[r2SCAN meta-GGA] MnAu2Al (P4/mmm), Re substituting for Mn, 1 in 8 (remark: not the ground state; doubtful): density of states within about 0.4 eV of the Fermi level = 0.396 states/eV per atom, spin polarisation near the Fermi level = -26.23 %, net spin moment of the cell = 28.44 μB, largest spin moment on one atom = 4.290 μB
[DFT (PBEsol)] Hf5ZrN5 (C2/m): density of states within about 0.4 eV of the Fermi level = 0.348 states/eV per atom
[DFT (PBEsol)] scandium bismuth arsenide (Sc4BiAs2) (P21/m), substitutional Pb on the Bi site, 1 out of 4: density of states within about 0.4 eV of the Fermi level = 0.646 states/eV per atom
[DFT (PBEsol)] lanthanum indium silicide (La2InSi2) (P4/mbm), substitutional Ga on the Si site, 1 out of 12: density of states within about 0.4 eV of the Fermi level = 0.461 states/eV per atom
[DFT (PBEsol)] L21 SnCo2Mn, substitutional Ga on the Co site, Ga doping level: 6.25%: density of states within about 0.4 eV of the Fermi level = 0.442 states/eV per atom, spin polarisation near the Fermi level = 35.00 %, net spin moment of the cell = 40.01 μB, largest spin moment on one atom = 3.204 μB
[DFT (PBEsol)] palladium platinum silicide (PdPtSi4) (Fdd2) (remark: doubtful: the k-mesh, or the interpolation on it, may be too coarse): density of states within about 0.4 eV of the Fermi level = 0.333 states/eV per atom
[DFT (PBEsol)] titanium oxide (Ti4O5) (I4/m), substitutional Cd on the Ti site, 1 out of 16: density of states within about 0.4 eV of the Fermi level = 0.406 states/eV per atom
[PBEsol+D3(BJ)] Si3C (P-3m1), neutral C monovacancy, simulation box of 32 atoms: density of states within about 0.4 eV of the Fermi level = 0.179 states/eV per atom
[r2SCAN meta-GGA] ScCoP (P31m), neutral Co-on-Sc antisite, 27-atom cell: density of states within about 0.4 eV of the Fermi level = 0.299 states/eV per atom, spin polarisation near the Fermi level = -31.80 %, net spin moment of the cell = 12.95 μB, largest spin moment on one atom = 1.799 μB
[r2SCAN meta-GGA] barium gold oxide (BaAuO2) (P63/mmc), substitutional N on the O site, 1 out of 16: density of states within about 0.4 eV of the Fermi level = 1.104 states/eV per atom
[DFT (PBEsol)] lanthanum germanide (LaGe) (Pnma), substitutional Ga on the Ge site, Ga doping level: 25%: density of states within about 0.4 eV of the Fermi level = 0.844 states/eV per atom
[HISS] A15 W3Si (Pm-3n), neutral Si vacancy, 32-atom cell: density of states within about 0.4 eV of the Fermi level = 0.330 states/eV per atom
[r2SCAN meta-GGA] TaMoS3Te (Pm), As substituting for S (site 1 of 6), 1 in 12: density of states within about 0.4 eV of the Fermi level = 0.463 states/eV per atom
[HSE06 hybrid DFT] Heusler Co2FeGe, substitutional Pt on the Ge site, Pt doping level: 25%: density of states within about 0.4 eV of the Fermi level = 0.237 states/eV per atom, spin polarisation near the Fermi level = -10.43 %, net spin moment of the cell = 27.37 μB, largest spin moment on one atom = 3.412 μB
[r²SCAN+rVV10] ruthenium oxide (RuO3) (P6322): density of states within about 0.4 eV of the Fermi level = 0.433 states/eV per atom
[DFT (PBEsol)] Sn5Ge2Si5 (P3m1), neutral Ge on the Sn site (site 4 of 5), simulation box of 36 atoms: density of states within about 0.4 eV of the Fermi level = 0.115 states/eV per atom